Computed values

We ran r2SCAN on Pd at the Σ9 (114)[1-10] symmetric tilt grain boundary in fcc Cu (most stable site, one solute atom per 1.08 nm²) and found that its shortest Pd–Cu interatomic distance involving the solute is 2.58 angstrom, its Bader charge on the Pd solute atom is -0.36 e and its atomic volume of the Pd solute (Voronoi) is 13.2 Å³.